{"compound": "W₃Mo₂N₅", "space_group": "#8", "method": "DFT-r2SCAN", "lattice parameter a [Å]": 7.562, "cell length b [Å]": 2.858, "lattice constant c [Å]": 9.961, "volumetric mass density [g/cc]": 13.30, "average nearest-neighbor distance [Å]": 2.144, "β angle of the conventional unit cell [°]": 109.3}
{"compound": "HgZn₂SeTe₂", "space_group": "#156", "system": "-2.4% isotropic strain within the (0001) plane", "method": "Stillinger-Weber (force field)", "remark": "without LO-TO splitting", "highest-frequency Γ mode without LO–TO splitting [cm⁻¹]": 314}
{"compound": "Al₂SbAs", "space_group": "#160", "system": "-2.4% biaxial strain in (0001), no Poisson relaxation", "method": "DFT-PBE", "remark": "without LO-TO splitting", "highest-frequency Γ mode without LO–TO splitting [cm⁻¹]": 364}
{"compound": "SrAg₂Si₂", "space_group": "#139", "method": "DFT-r2SCAN", "lowest q = 0 optical phonon frequency ν_opt (minus sign if imaginary) [cm⁻¹]": 86.63}
{"compound": "HfSSe", "space_group": "#156", "method": "DFT-HSE06", "calculated minimum direct band gap [eV]": 2.389}
{"compound": "Ga₃AlO₆", "space_group": "#8", "system": "+3% biaxial strain in (001), no Poisson relaxation", "method": "PET-OMat-S (machine-learned potential)", "strain energy [meV atom⁻¹]": 21.94, "direction-averaged in-plane stress σ_ip (positive for tension) [GPa]": 10.46}
{"compound": "LuTaO₄", "space_group": "#4", "method": "SevenNet-0+D3(BJ) (machine-learned potential)", "arithmetic mean of the Voigt and Reuss shear moduli [GPa]": 86.13, "Hill-averaged Young's modulus [GPa]": 222.4, "Voigt-Reuss-Hill Poisson ratio ν_VRH": 0.291, "longitudinal sound speed in the polycrystalline material [km s⁻¹]": 5.387, "aggregate shear-wave velocity V_S [km s⁻¹]": 2.924, "elastic-constant Debye temperature T_D [K]": 429.9}
{"compound": "GeSiC", "space_group": "P3m1", "method": "PET-MAD-S 1.6 (machine-learned potential)", "formation enthalpy [eV atom⁻¹]": 1.19}